{"compound": "Sr2OIBr", "space_group": "Ima2", "method": "r²SCAN+D3(BJ)", "remark": "doubtful", "harmonic mean of the directional hole effective masses [m₀]": 1.372}